{"formula": "(110)-oriented KFe2Se3 surface", "sg": "Cmcm", "case": "6.9 Å thin film", "xc": "DFT (r2SCAN)", "net magnetic moment [μB per atom]": 0.83}
{"formula": "CsCl-type RhIn", "sg": "Pm-3m", "case": "zirconium dopant on an indium site (Zr_In), x_Zr = 12.5%", "xc": "DFT (r2SCAN)", "lattice constant a [Å]": 3.211, "mean distance from the doped site to its 8 nearest neighbours [Å]": 2.779, "change in volume per atom [%]": 0.698}
{"formula": "(001)-oriented Mg6Sn5Bi surface", "sg": "Immm", "case": "7.2 Å thin film", "xc": "DFT-LDA", "work function [eV]": 4.25}
{"formula": "YSi3", "sg": "I4/mmm", "case": "Mo substituting for Y (site 2 of 2), 6.25% Mo", "xc": "DFT (r2SCAN)", "remark": "doubtful: the result may have an error that comes from the set-up or the analysis", "mean distance from the doped site to its 12 nearest neighbours [Å]": 3.003}
{"formula": "Ag2Cu3Al8", "sg": "Cmmm", "case": "neutral Al vacancy (11-fold site), 26-atom cell, from the pure elements", "xc": "hybrid DFT (HSE06)", "remark": "doubtful: it includes the strain energy of another functional's geometry", "formation energy [eV]": 0.40}
{"formula": "Zr2NiCu", "sg": "P21/m", "case": "(001) surface, 11.9 Å film", "xc": "PET-OMat-S (machine-learned potential)", "surface energy [J/m²]": 1.80}
{"formula": "PbCdSe2", "sg": "P6_3mc", "case": "aluminum dopant on a lead site (Al_Pb), on 1 of 8 sublattice sites", "xc": "LAK", "calculated widest gap near the Fermi level [eV]": 1.489, "calculated gap between filled and empty levels [eV]": 0.000}
{"formula": "Yb7Au3", "sg": "P6_3mc", "case": "neutral ytterbium vacancy (V_Yb) (site 3 of 3), 40-atom supercell, Au-rich conditions", "xc": "DFT (r2SCAN)", "remark": "doubtful", "formation energy [eV]": 0.52}
{"formula": "GeO2", "sg": "C2/m", "xc": "r²SCAN+rVV10", "calculated band gap [eV]": 3.14, "lab value": "GeO2 (amorphous): optical gap = 5.63 eV"}
{"formula": "RuNi2Cu", "sg": "Cm", "xc": "DFT (r2SCAN)", "lattice constant a [Å]": 4.440, "lattice constant b [Å]": 2.563, "lattice constant c [Å]": 8.400}
{"formula": "(010)-oriented OsBiSe surface", "sg": "P2_1/c", "case": "16.0 Å thin film", "xc": "rev-vdW-DF2", "calculated band gap [eV]": 0.16}
{"formula": "Ti3ZnAl", "sg": "C2/c", "case": "mercury dopant on an aluminum site (Hg_Al), on 1 of 6 sublattice sites", "xc": "HISS", "density of states within about 0.4 eV of the Fermi level [states/eV per atom]": 0.628}
{"formula": "(010)-oriented Ba2SrReO6 surface", "sg": "C2/m", "case": "6.0 Å thin film", "xc": "hybrid DFT (HSE06)", "remark": "doubtful: the average over energy may be far from the value at the Fermi level itself, and can even change the other way", "density of states within about 0.2 eV of the Fermi level [states/eV per atom]": 0.493}
{"formula": "MoNiAl10", "sg": "R-3", "case": "Fe substituting for Ni, 1 in 4", "xc": "r²SCAN+rVV10", "density of states within about 0.4 eV of the Fermi level [states/eV per atom]": 0.462}
{"formula": "CrSeBr", "sg": "P3m1", "case": "2D sheet, 1L nanosheet", "xc": "HSEsol", "remark": "doubtful", "electron affinity [eV]": 4.00}
{"formula": "(001)-oriented LaZrTe3 surface", "sg": "C2/m", "case": "9.4 Å thin film", "xc": "r²SCAN+SOC", "remark": "doubtful: it includes the strain energy of another functional's geometry", "surface energy [J/m²]": 0.25}
{"formula": "wolframite-type NiMoO4", "sg": "P2/c", "case": "Cu substituting for Ni, 1 in 4", "xc": "DFT-LDA", "remark": "not the ground state", "calculated gap between filled and empty levels [eV]": 0.000}
{"formula": "(110)-oriented Ti2FePt surface", "sg": "P4/mmm", "case": "10.1 Å thin film", "xc": "DFT (r2SCAN)", "mean distance to the nearest neighbour [Å]": 2.522, "distance between the film's outermost nuclei [Å]": 8.477, "shortest distance between two atoms [Å]": 2.357}
{"formula": "KLi3Ta4O12", "sg": "Im-3", "xc": "mTASK", "calculated widest gap near the Fermi level [eV]": 4.167, "calculated gap between filled and empty levels [eV]": 4.167}
{"formula": "In3Ga2P4Sb", "sg": "Cm", "case": "(010) surface, 8.2 Å film", "xc": "r²SCAN+D3(BJ)-ATM", "remark": "doubtful: it includes the strain energy of another functional's geometry", "surface energy [J/m²]": 0.78}
{"formula": "SnSi5C6", "sg": "P-4m2", "case": "neutral hydrogen interstitial (H_i), 48-atom host supercell, chemical potentials taken from the elemental phases", "xc": "DFT-LDA", "remark": "doubtful: it includes the strain energy of another functional's geometry", "formation energy [eV]": 1.68}
{"formula": "TaCo2Ni", "sg": "P4/mmm", "case": "neutral nickel-on-tantalum antisite defect (Ni_Ta), 32 atoms per supercell", "xc": "BEEF-vdW", "density of states within about 0.4 eV of the Fermi level [states/eV per atom]": 0.803, "spin polarisation near the Fermi level [%]": -55.93, "net spin moment of the cell [μB]": 10.85, "largest spin moment on one atom [μB]": 0.830}
{"formula": "K3Nb2BiO9", "sg": "P-3m1", "case": "N substituting for O (next to 2 Nb), 1 in 18", "xc": "hybrid DFT (HSE06)", "calculated widest gap near the Fermi level [eV]": 0.751, "calculated gap between filled and empty levels [eV]": 0.000, "net spin moment of the cell [μB]": 1, "largest spin moment on one atom [μB]": 0.638}
{"formula": "(11-20)-oriented FeCo5Pd2 surface", "sg": "P3m1", "case": "6.4 Å thin film", "xc": "hybrid DFT (HSE06)", "remark": "doubtful: the cells may be in different spin or electronic states, so their differences needn't come from the stated change", "work function [eV]": 4.30}